Simulation summary

HSEsol gives Nb2RuN in No. 187 a mean atomic volume of 13 A^3/atom.
GGA-PBEsol gives LiCuGa2Se3S in No. 8 a mean atomic volume of 21 A^3/atom.
HSEsol+SOC gives Lu2InSn3O6 in No. 12 (-1% biaxial strain parallel to (010)) a mean atomic volume of 16 A^3/atom.
GGA-PBEsol gives ScYN2 in P-3m1 a mean atomic volume of 13 A^3/atom.
GGA-PBEsol gives RbKPdBr2Cl2 in No. 10 a mean atomic volume of 32 A^3/atom.
EAM (force field) predicts that AlMo5 in Cmmm has a mean atomic volume of 16 A^3/atom.
HISS predicts that SrYAuSe3 in No. 63 has a mean atomic volume of 25 A^3/atom.
r²SCAN predicts that Ag2CdGeSeSTe2 in No. 8 has a mean atomic volume of 28 A^3/atom.
r²SCAN predicts that Sn4Ge7Si in No. 156 (-3% biaxial strain parallel to (0001)) has a mean atomic volume of 25 A^3/atom.
PET-OMAD-S (machine-learned potential) predicts that CaAl2La in No. 225 has a mean atomic volume of 25 A^3/atom.
PET-OMat-S (machine-learned potential) gives Cd3S2Se in No. 115 a mean atomic volume of 27 A^3/atom.
r²SCAN gives ordered Zn0.5Hg0.5S in No. 31 a mean atomic volume of 23 A^3/atom.
r2SCAN+D4 gives RbF2 in No. 139 a mean atomic volume of 18 A^3/atom.
OFR2 predicts that MoPAs in No. 12 has a mean atomic volume of 16 A^3/atom.
LDA predicts that TaW2Mo in No. 216 has a mean atomic volume of 16 A^3/atom.
Stillinger-Weber (force field) gives ordered Cd0.75Zn0.25Te0.75S0.25 in No. 25 a mean atomic volume of 30 A^3/atom.